Relaxed structures from a DFT study of randomly placed F atoms on N sites in ZrN (Fm-3m); 2.9 per 100 lattice sites, or 6% of the N sites

They can include metastable forms, forms that only their symmetry keeps from distorting, and reference structures, such as a clean host or a free molecule. Many lattices were held, and may come from another functional. Learned potentials proposed many of the starting structures, and made any amorphous part.

A periodic cell (6 F, 98 N and 104 Zr atoms), relaxed in PBEsol with the lattice free:
208
Lattice="6.8512 -9.1326 6.8548 -11.4254 -6.8564 -0.0026 4.5667 -6.8549 -11.4312" pbc="T T T"
Zr -2.303 -11.411 -9.318
N -4.582 -15.998 -9.157
N -4.559 -11.414 -9.16
N -0.016 -11.414 -9.15
Zr 2.289 -11.42 -9.159
N 2.29 -9.148 -9.156
Zr -4.572 -13.693 -9.131
N -2.296 -13.69 -9.125
Zr -0.02 -13.675 -9.134
Zr -0.015 -9.151 -9.126
Zr 4.579 -9.151 -9.148
N -2.29 -9.149 -9.139
Zr 2.291 -6.878 -9.145
N 4.572 -6.875 -9.137
Zr 0.016 -15.994 -7.03
Zr 2.281 -4.576 -7.026
Zr -2.287 -18.253 -6.867
Zr -4.584 -15.99 -6.878
Zr -2.268 -13.887 -6.852
N -4.558 -13.701 -6.859
N -0.008 -13.712 -6.855
Zr 2.281 -13.732 -6.866
N 4.568 -13.704 -6.856
Zr 6.833 -13.705 -6.872
Zr -4.727 -11.434 -6.887
F -2.273 -11.429 -6.866
Zr 0.167 -11.434 -6.877
N 2.31 -11.418 -6.867
Zr 4.545 -11.413 -6.865
N 6.827 -11.421 -6.874
N 0.003 -9.157 -6.854
Zr 2.279 -9.116 -6.889
N 4.555 -9.142 -6.865
Zr -2.255 -8.978 -6.866
Zr 0.021 -6.854 -6.853
N 0.022 -18.256 -6.82
N -2.274 -16.022 -6.843
N 2.27 -16.019 -6.83
N -6.906 -11.434 -6.843
N -4.552 -9.182 -6.833
Zr 4.552 -6.863 -6.844
N 2.284 -6.835 -6.849
Zr 2.269 -20.721 -4.574
N -0.016 -20.605 -4.589
Zr -0.192 -18.461 -4.578
N -2.329 -18.284 -4.573
Zr 4.72 -18.268 -4.568
N 6.876 -18.267 -4.574
F 2.144 -18.175 -4.611
F 0.102 -16.132 -4.577
N -4.591 -16 -4.576
Zr -2.458 -15.989 -4.565
N 4.606 -15.975 -4.59
Zr 6.839 -15.972 -4.579
N 9.114 -16.01 -4.579
Zr 11.396 -15.982 -4.577
Zr 2.453 -15.833 -4.575
Zr -4.552 -13.697 -4.579
N -2.29 -13.699 -4.6
N 2.282 -13.666 -4.609
Zr 4.59 -13.695 -4.576
N 6.85 -13.709 -4.578
Zr 9.116 -13.729 -4.579
Zr -0.035 -13.543 -4.587
Zr -6.7 -11.406 -4.552
N -4.543 -11.412 -4.585
N -0.042 -11.402 -4.593
Zr 2.285 -11.406 -4.563
N 4.585 -11.418 -4.576
Zr 6.865 -11.445 -4.578
N -2.294 -9.154 -4.591
Zr -0.033 -9.156 -4.577
N 2.291 -9.157 -4.584
N -6.868 -9.143 -4.582
Zr -4.561 -9.121 -4.568
Zr 4.601 -9.147 -4.569
Zr 2.263 -7.02 -4.57
Zr -2.295 -6.862 -4.56
N -0.004 -6.855 -4.579
N -4.56 -6.835 -4.581
N 4.55 -6.833 -4.602
Zr -0.16 -4.567 -4.563
F 2.284 -4.565 -4.553
Zr -2.316 -11.415 -4.402
Zr 2.275 -13.73 -2.451
Zr 4.542 -6.841 -2.461
Zr 0.013 -20.561 -2.299
Zr -2.287 -18.255 -2.289
N 0.015 -18.254 -2.341
Zr -4.597 -15.986 -2.267
N -2.273 -15.997 -2.309
N 2.269 -16.012 -2.316
Zr 4.547 -15.993 -2.297
N 6.852 -15.994 -2.291
N -4.601 -13.709 -2.268
Zr -2.276 -13.733 -2.324
N 0.017 -13.713 -2.284
N 4.549 -13.695 -2.289
Zr 6.832 -13.702 -2.288
N 9.128 -13.713 -2.321
N -6.876 -11.435 -2.282
Zr -4.605 -11.429 -2.269
N -2.292 -11.417 -2.253
Zr 0.025 -11.433 -2.278
N 2.289 -11.44 -2.258
Zr 4.55 -11.415 -2.286
N 6.835 -11.417 -2.288
N -9.14 -9.157 -2.305
Zr -6.87 -9.154 -2.306
N -4.572 -9.137 -2.276
Zr -2.283 -9.119 -2.296
N 0 -9.134 -2.283
Zr 2.288 -9.117 -2.275
N 4.561 -9.115 -2.275
N -6.861 -6.852 -2.296
Zr -4.583 -6.862 -2.289
N -2.289 -6.848 -2.278
Zr 0.013 -6.835 -2.31
N 2.285 -6.833 -2.297
Zr -2.268 -4.568 -2.281
N 0.024 -4.568 -2.298
Zr 0.02 -2.308 -2.296
Zr 2.293 -18.284 -2.14
Zr 0.024 -15.977 -2.128
Zr 2.297 -4.576 -2.112
N -2.298 -18.3 0.018
Zr -0.032 -18.282 -0.008
Zr 2.28 -16.13 -0.013
N -4.589 -15.967 0.004
Zr -2.3 -16.015 -0.025
N 0.003 -15.963 0.027
N 4.572 -15.943 0.001
Zr -4.399 -13.697 -0.005
N -2.292 -13.703 -0.007
Zr -0.182 -13.687 -0.007
F 2.225 -13.675 0.001
Zr 4.722 -13.701 -0.014
N 6.895 -13.704 0.005
N 4.562 -11.467 -0.006
N -4.589 -11.428 0.004
Zr -2.297 -11.387 -0.004
N 0.009 -11.429 0
Zr 6.872 -11.419 0.007
Zr -6.845 -11.258 -0.011
Zr 2.275 -11.249 0
Zr 4.576 -9.3 -0.002
Zr -9.162 -9.122 -0.009
N -6.854 -9.118 -0.001
Zr -4.552 -9.132 0.007
N -2.284 -9.119 -0.006
Zr -0.018 -9.149 -0.003
N 2.282 -9.101 0.009
N -9.143 -6.874 0.001
Zr -6.835 -6.874 -0.004
N -4.544 -6.862 0.001
Zr -2.271 -6.862 0
N -0.03 -6.861 -0.004
Zr 2.124 -6.874 -0.004
F 4.62 -6.853 0.014
N -6.864 -4.578 -0.034
Zr -4.561 -4.583 -0.012
N -2.285 -4.574 -0.003
Zr -0.013 -4.559 -0.001
N 2.297 -4.576 0.033
Zr -2.296 -2.282 0.004
N -0.024 -2.271 0.001
N -2.286 -11.43 2.247
Zr -2.291 -18.105 2.291
Zr -4.608 -15.985 2.275
N -2.295 -15.971 2.276
Zr 0.023 -15.985 2.271
N -4.604 -13.721 2.254
Zr -2.286 -13.733 2.311
N 0.033 -13.704 2.278
N 4.528 -13.704 2.285
N -6.866 -11.439 2.255
Zr -4.599 -11.45 2.281
Zr 0.022 -11.431 2.283
N 2.285 -11.428 2.259
Zr 4.561 -11.409 2.289
N 6.863 -11.425 2.288
Zr -6.874 -9.135 2.294
N -4.573 -9.13 2.251
Zr -2.273 -9.123 2.288
N 0.01 -9.131 2.274
Zr 2.294 -9.118 2.296
N 4.557 -9.108 2.273
N 2.295 -6.856 2.273
N -2.287 -6.845 2.279
Zr 0.009 -6.834 2.294
N 0.006 -4.563 2.287
Zr 2.293 -4.589 2.274
Zr 2.3 -13.71 2.445
Zr 4.555 -6.853 2.455
Zr -2.285 -11.411 4.393
N -4.57 -16.003 4.561
Zr -2.29 -15.996 4.567
Zr -4.559 -13.698 4.554
N -2.294 -13.689 4.598
Zr -0.029 -13.681 4.587
N 2.28 -13.707 4.594
N -0.022 -11.41 4.579
Zr 2.271 -11.414 4.551
N 4.571 -11.424 4.581
Zr -0.017 -9.151 4.556
Zr 4.58 -9.157 4.565
N 2.284 -9.132 4.571
N 4.56 -6.856 4.603

A periodic cell (6 F, 98 N and 104 Zr atoms), relaxed in PBEsol with the lattice free:
208
Lattice="-11.4094 0.0038 -6.8431 -4.5728 9.1359 9.1342 4.571 9.142 -9.1411" pbc="T T T"
Zr -4.709 9.14 -13.707
N -6.882 9.167 -13.706
N -6.844 11.426 -11.451
N -9.116 4.575 -11.399
N -6.845 6.837 -11.394
Zr -4.548 6.846 -11.424
Zr -6.852 9.135 -11.415
N -4.542 9.143 -11.428
N -0.014 9.139 -11.438
Zr -4.538 11.428 -11.414
Zr -9.136 11.438 -11.27
Zr -2.272 9.13 -11.241
Zr -6.827 11.423 -9.292
Zr -2.273 11.447 -9.158
N -6.844 13.728 -9.182
Zr -9.295 4.569 -9.13
F -6.85 4.603 -9.14
N -9.112 6.839 -9.124
N -4.581 6.843 -9.138
Zr -2.278 6.86 -9.132
Zr -6.844 7.03 -9.135
Zr -9.14 9.144 -9.127
Zr -4.573 9.145 -9.117
N -2.275 9.149 -9.104
Zr 0.031 9.146 -9.128
N -6.848 9.184 -9.118
N 2.296 9.159 -9.117
N -9.126 11.4 -9.097
N -4.558 11.426 -9.117
Zr -9.121 13.567 -9.129
Zr -6.867 13.924 -7.04
N -6.837 2.293 -6.851
N -9.121 4.579 -6.865
N -4.558 4.577 -6.861
N -6.847 6.827 -6.859
Zr -9.131 6.86 -6.855
Zr -4.564 6.853 -6.851
Zr 2.29 8.973 -6.858
Zr -2.277 9.118 -6.859
Zr -0.167 11.425 -6.854
F 2.254 11.419 -6.875
Zr -11.403 13.729 -6.856
Zr -2.273 13.73 -6.877
N -6.85 16.06 -6.883
Zr -9.111 2.288 -6.845
Zr -2.278 4.572 -6.845
N -2.281 6.844 -6.841
N 2.28 6.826 -6.849
Zr -0.004 6.86 -6.845
Zr -6.85 8.997 -6.839
N -9.126 9.153 -6.842
N -4.577 9.158 -6.838
N 0.029 9.155 -6.849
Zr -9.283 11.433 -6.847
Zr -4.391 11.434 -6.843
N -2.277 11.425 -6.848
N -9.106 13.704 -6.842
N -4.609 13.69 -6.837
Zr -6.837 4.578 -6.703
F -6.8 11.538 -6.741
Zr -9.115 15.994 -6.68
F -6.833 13.565 -4.745
Zr -11.256 2.302 -4.555
N -9.092 2.276 -4.554
N -4.583 2.263 -4.563
Zr -6.85 2.432 -4.567
N -11.43 4.565 -4.559
Zr -9.147 4.564 -4.575
Zr -4.548 4.553 -4.575
N -2.271 4.582 -4.579
Zr 0.007 4.573 -4.581
N -4.554 6.848 -4.56
Zr 2.274 6.849 -4.552
Zr -11.397 6.853 -4.563
N -9.126 6.857 -4.574
Zr -6.842 6.871 -4.552
Zr -2.281 6.859 -4.555
N -0.012 6.854 -4.571
N -11.413 9.128 -4.563
N -2.275 9.125 -4.573
Zr 0.008 9.137 -4.575
Zr -9.129 9.152 -4.565
Zr -4.559 9.152 -4.56
N 2.278 9.159 -4.592
N -9.093 11.443 -4.587
N 0.005 11.423 -4.596
N -4.605 11.451 -4.581
N -11.437 13.713 -4.589
Zr -9.258 13.714 -4.559
Zr -4.413 13.725 -4.566
N -2.253 13.711 -4.571
Zr 0.01 13.718 -4.568
Zr -6.835 15.911 -4.572
Zr -11.415 16.009 -4.566
N -4.552 16.005 -4.566
N -6.849 4.607 -4.535
N -6.847 9.097 -4.547
Zr -11.413 11.405 -4.543
Zr -2.289 11.407 -4.538
N -9.127 16.004 -4.529
Zr -6.845 11.233 -4.385
Zr -11.419 13.705 -2.428
N -6.848 2.256 -2.3
Zr -4.584 2.276 -2.291
N -2.288 2.294 -2.309
Zr 0.005 2.276 -2.287
Zr -11.434 4.586 -2.282
N -9.13 4.574 -2.284
Zr -6.833 4.557 -2.277
N -4.545 4.572 -2.281
Zr -2.273 4.585 -2.287
N -0.031 4.569 -2.291
Zr -9.125 6.849 -2.301
N -6.846 6.842 -2.274
Zr -4.566 6.849 -2.283
N -11.411 6.872 -2.284
N -2.286 6.865 -2.277
Zr 0 6.864 -2.298
N -9.129 9.132 -2.276
Zr -6.839 9.126 -2.258
N -4.555 9.128 -2.27
Zr -2.285 9.132 -2.286
N -0.012 9.146 -2.284
Zr -11.425 9.15 -2.284
N -11.415 11.44 -2.256
Zr -9.139 11.439 -2.289
N -6.845 11.423 -2.253
Zr -4.558 11.424 -2.288
N -2.287 11.411 -2.268
Zr -0.015 11.431 -2.307
N -9.147 13.703 -2.261
N -4.566 13.702 -2.288
Zr -2.286 13.694 -2.274
N 0.011 13.731 -2.283
N -6.833 16.021 -2.28
Zr -4.562 15.991 -2.298
N -2.31 15.983 -2.29
Zr -0.166 15.993 -2.298
Zr -6.846 13.736 -2.163
Zr -2.291 2.283 -0.17
N -4.551 2.286 0.015
N -0.015 2.288 0.022
N -2.285 4.549 0.01
Zr -9.131 4.563 0.009
N -6.84 4.581 -0.012
Zr -4.551 4.562 0.009
Zr -0.011 4.571 0.005
Zr -2.289 6.847 -0.001
F -13.739 6.901 -0.003
Zr -11.247 6.869 -0.024
N -9.094 6.868 -0.008
Zr -6.852 6.85 -0.002
N -4.582 6.857 -0.004
N -0.005 6.854 -0.01
N -11.425 9.115 -0.026
N -6.835 9.124 0.009
Zr -4.56 9.143 0.006
N -2.287 9.137 -0.005
Zr -0.001 9.124 -0.001
Zr -9.114 9.164 0.011
Zr -13.716 9.315 0.01
Zr -11.404 11.294 0.004
N -9.141 11.446 0.004
Zr -6.845 11.405 -0.012
N -4.548 11.418 0.006
Zr -2.271 11.42 -0.001
N -0.025 11.415 -0.009
N -13.683 11.477 -0.006
Zr -8.983 13.707 0.009
N -6.825 13.707 0.02
Zr -4.57 13.702 -0.006
N -2.291 13.706 0.002
N -4.57 15.987 0.001
Zr -2.291 15.998 -0.004
N 0.01 16 -0.031
Zr -11.429 9.128 2.141
N -2.278 6.887 2.249
N -4.548 4.548 2.284
Zr -2.285 4.72 2.276
Zr -4.573 6.846 2.288
Zr -9.138 6.851 2.309
N -6.852 6.869 2.277
N -13.705 9.127 2.279
N -9.131 9.141 2.297
Zr -6.842 9.143 2.274
N -4.57 9.142 2.281
Zr -2.292 9.141 2.283
Zr -9.148 11.431 2.297
N -6.85 11.424 2.288
Zr -4.566 11.424 2.284
N -2.29 11.424 2.27
N -4.574 13.708 2.276
Zr -2.296 13.714 2.288
Zr -2.283 6.846 4.416
N -2.301 4.568 4.556
Zr -6.85 6.856 4.561
N -4.556 6.858 4.582
F -11.415 9.075 4.638
Zr -8.975 9.13 4.561
N -6.823 9.142 4.564
Zr -4.574 9.134 4.563
N -2.301 9.126 4.579
Zr -6.86 11.432 4.584
N -4.568 11.425 4.559
Zr -2.28 11.432 4.551
N -4.568 9.116 6.841
Zr -6.86 9.14 6.869
Zr -4.575 9.135 9.117

A periodic cell (6 F, 98 N and 104 Zr atoms), relaxed in PBEsol with the lattice free:
208
Lattice="-0.001 -9.1327 9.1327 -4.58 9.1433 9.1439 -13.7075 -2.2785 -2.2769" pbc="T T T"
Zr -13.687 -2.275 -2.271
N -13.695 -2.275 0.002
Zr -11.406 -2.28 0.008
N -9.15 -2.281 -0.011
Zr -6.884 -2.28 0.004
Zr -13.703 -0.006 -0.002
N -11.429 -0.005 0.005
Zr -9.158 0 0.002
N -6.871 -0.018 0.001
Zr -4.572 -0.002 0.001
N -2.273 -0.004 0.023
Zr -4.569 -2.265 2.125
N -13.673 -4.581 2.305
Zr -11.438 -4.565 2.295
N -9.149 -4.565 2.283
Zr -6.85 -4.558 2.296
Zr -13.716 -2.281 2.279
N -11.423 -2.275 2.287
Zr -9.135 -2.285 2.261
N -6.833 -2.276 2.304
N -2.304 -2.287 2.288
Zr -0.003 -2.266 2.281
N -13.677 0.012 2.292
Zr -11.445 0.008 2.298
N -9.163 -0.003 2.282
Zr -6.847 0.011 2.308
N -4.57 -0.001 2.276
Zr -2.303 0 2.289
N -11.435 2.282 2.293
N -6.855 2.255 2.293
N -2.293 2.278 2.306
N -6.84 -4.535 4.544
N -9.12 -6.853 4.57
F -13.721 -6.829 4.579
Zr -11.261 -6.849 4.575
Zr -6.883 -6.845 4.574
Zr -4.563 -4.741 4.554
N -11.448 -4.573 4.568
Zr -9.154 -4.567 4.571
N -2.266 -4.522 4.577
Zr -13.708 -4.388 4.587
Zr -11.397 -2.268 4.572
N -9.17 -2.274 4.57
Zr -7.032 -2.252 4.576
F -4.581 -2.312 4.552
Zr -2.113 -2.28 4.578
N -13.693 -2.245 4.587
Zr -13.72 0 4.593
N -11.426 0.011 4.579
Zr -9.149 0.002 4.564
N -6.864 0.001 4.575
Zr -4.571 -0.002 4.56
N -2.297 0.001 4.56
Zr -16.002 2.282 4.575
N -13.705 2.291 4.573
Zr -11.424 2.286 4.584
N -9.181 2.287 4.581
Zr -7.024 2.263 4.584
F -4.515 2.298 4.614
Zr -2.113 2.271 4.578
N -6.854 4.506 4.633
N -2.294 4.536 4.585
N -15.986 4.58 4.597
Zr -13.717 4.577 4.581
N -11.446 4.563 4.591
Zr -6.834 -4.558 6.692
N -13.701 -9.115 6.84
Zr -11.436 -9.115 6.842
N -11.45 -6.844 6.839
N -2.259 -6.837 6.848
Zr -11.43 -4.571 6.838
Zr -2.465 -4.56 6.831
N -4.615 -4.542 6.846
N -6.858 -2.273 6.815
N -2.276 -2.292 6.838
Zr -6.85 0.014 6.841
Zr -2.31 0.014 6.835
N -6.85 2.29 6.847
N -2.318 2.289 6.841
N -9.141 -9.131 6.856
Zr -4.565 -6.858 6.867
Zr -9.153 -6.835 6.877
N -6.865 -6.848 6.862
N -13.706 -4.561 6.853
N -9.119 -4.56 6.874
N -15.981 -2.259 6.856
Zr -13.716 -2.275 6.877
N -11.443 -2.273 6.851
Zr -9.153 -2.282 6.881
Zr -15.97 0.027 6.855
N -13.707 0.013 6.877
Zr -11.443 0.017 6.854
N -9.164 0.016 6.852
N -4.571 0.025 6.855
N -16.001 2.299 6.86
Zr -13.716 2.308 6.862
N -11.433 2.294 6.863
Zr -9.155 2.297 6.875
Zr -15.992 4.569 6.864
N -13.721 4.582 6.864
Zr -11.444 4.571 6.862
N -9.154 4.567 6.87
Zr -6.849 4.56 6.858
N -4.565 4.562 6.869
N -15.991 6.861 6.876
Zr -13.722 6.858 6.861
N -11.445 6.858 6.866
Zr -9.157 6.854 6.864
N -6.864 6.859 6.882
Zr -13.713 -6.838 7.023
Zr -4.573 -2.26 7.018
Zr -4.574 2.283 7.02
Zr -6.885 -2.107 8.977
Zr -6.881 -7.002 9.13
Zr -11.407 -6.857 9.135
N -9.128 -6.833 9.141
N -4.59 -6.838 9.118
Zr -2.261 -6.836 9.122
N -11.467 -4.56 9.141
Zr -9.318 -4.552 9.14
N -2.239 -4.557 9.125
N -15.956 -4.547 9.143
Zr -13.706 -4.543 9.145
N -13.709 -2.261 9.146
Zr -11.418 -2.261 9.132
Zr -2.27 -2.275 9.116
Zr -16.005 -2.249 9.143
N -15.981 0.025 9.146
N -11.451 0.024 9.132
N -6.867 0.056 9.098
Zr -15.978 2.298 9.149
N -13.707 2.292 9.136
Zr -11.444 2.301 9.136
N -9.173 2.295 9.141
Zr -6.881 2.303 9.128
N -15.998 4.582 9.144
Zr -13.712 4.582 9.15
Zr -9.157 4.574 9.149
N -6.869 4.575 9.141
Zr -6.847 6.844 9.136
N -9.157 6.857 9.124
N -4.561 6.868 9.147
N -13.711 -6.846 9.169
Zr -4.414 -4.553 9.154
F -6.87 -4.506 9.211
N -9.116 -2.291 9.168
N -4.61 -2.286 9.182
Zr -13.718 0.008 9.151
Zr -9.169 0.002 9.152
Zr -4.556 0 9.151
N -4.563 2.298 9.16
N -11.428 4.58 9.15
Zr -4.572 4.591 9.163
Zr -4.579 -6.852 11.258
Zr -6.869 0.169 11.261
Zr -13.712 -6.819 11.416
Zr -9.146 -6.84 11.406
Zr -15.993 -4.577 11.45
Zr -11.427 -4.569 11.443
N -4.606 -4.559 11.418
Zr -2.314 -4.585 11.446
N -13.714 -4.548 11.434
N -9.094 -4.543 11.4
N -15.955 -2.271 11.433
Zr -13.715 -2.271 11.432
N -11.48 -2.277 11.425
Zr -9.321 -2.284 11.427
F -6.879 -2.292 11.401
Zr -4.404 -2.276 11.413
Zr -16.012 0.04 11.444
N -13.719 0.015 11.423
Zr -11.418 0.015 11.418
N -9.107 -0.013 11.434
N -4.62 -0.013 11.44
N -16.004 2.308 11.444
Zr -13.722 2.294 11.413
N -11.439 2.299 11.42
Zr -9.152 2.282 11.415
N -6.86 2.31 11.426
Zr -4.563 2.277 11.42
N -9.159 4.596 11.43
Zr -6.887 4.575 11.428
N -4.572 4.583 11.403
Zr -6.838 -4.74 11.613
Zr -4.561 4.559 13.549
Zr -9.162 -4.537 13.702
Zr -4.567 -4.391 13.7
Zr -16 -2.257 13.726
N -13.709 -2.283 13.719
Zr -11.423 -2.289 13.719
N -9.119 -2.248 13.703
N -4.61 -2.224 13.687
N -15.998 0.032 13.718
Zr -13.713 -0.001 13.711
N -11.461 0.006 13.706
Zr -9.304 0.012 13.695
F -6.847 -0.037 13.667
Zr -4.399 -0.001 13.698
N -9.151 2.241 13.709
N -4.587 2.272 13.704
Zr -6.836 2.45 13.731
Zr -6.877 -2.441 13.867
Zr -4.569 -2.259 15.99
Zr -11.43 0.01 15.988
N -9.145 0 15.977
N -4.602 -0.02 15.981
Zr -4.576 2.128 15.978
Zr -6.878 0.02 16.149
